Al0.67Sc0.33N in the flat-layer P6_3/mmc-type hexagonal structure (planarity imposed), 8.33% of cation sites occupied by La, clamped to the wurtzite phase's (0001) plane at +1% biaxial strain, one quasi-random Al28Sc16La4N48 cell; HSE06 on r2SCAN+rVV10 geometries (remark: not checked against measurements); energy relative to the wurtzite film: 243.4 meV per formula unit